Within PET-OMat-S (machine-learned potential), MgZn4S5 (space group R3m) is found to have a lowest zone-center optical phonon frequency (negative if imaginary) of 45.46 cm⁻¹.
Mg4ZnO5 (space group I4/m) was studied in SevenNet-l3i5 (machine-learned potential), where its lowest zone-center optical phonon frequency (negative if imaginary) equals 182.9 cm⁻¹.
Within PET-OMat-S (machine-learned potential), Sn2GeSi (space group R3m) is found to have a lowest zone-center optical phonon frequency (negative if imaginary) of 46.59 cm⁻¹.
Nb4As3P (space group Cm) was studied in PET-OMAD-S (machine-learned potential), where its lowest zone-center optical phonon frequency (negative if imaginary) equals 120.8 cm⁻¹.
Within PET-OMat-S (machine-learned potential), NbTa<sub>2</sub>C<sub>3</sub> (space group P-3m1) is found to have a lowest zone-center optical phonon frequency (negative if imaginary) of 85.71 cm⁻¹.
An atomically thin sheet of PtS<sub>2</sub> (platinum disulfide) (space group P-3m1) (thickness 1 layer) was studied in PBE+D3(BJ), where its lowest zone-center optical phonon frequency (negative if imaginary) equals 290.7 cm⁻¹.
Within PET-MAD-S 1.6+D3(BJ) (machine-learned potential), Al5PAs3Sb (space group Imm2) is found to have a lowest zone-center optical phonon frequency (negative if imaginary) of 63.00 cm⁻¹.
FeNiKAs<sub>2</sub> (space group I-4m2) was studied in MACE-MPA-0 (machine-learned potential), where its lowest zone-center optical phonon frequency (negative if imaginary) equals 98.62 cm⁻¹.
Zn2NCl (space group R3m) was studied in PBE+D3(BJ), where its lowest zone-center optical phonon frequency (negative if imaginary) equals 72.39 cm⁻¹.
In<sub>2</sub>CS (space group P3m1) was studied in PBEsol, where its lowest zone-center optical phonon frequency (negative if imaginary) equals 64.97 cm⁻¹.
Within PBE+D3(BJ), In2SeS (space group P-3m1) is found to have a lowest zone-center optical phonon frequency (negative if imaginary) of 20.66 cm⁻¹.
Within PBEsol, Cd4HgS5 (space group R3m) is found to have a lowest zone-center optical phonon frequency (negative if imaginary) of 22.71 cm⁻¹.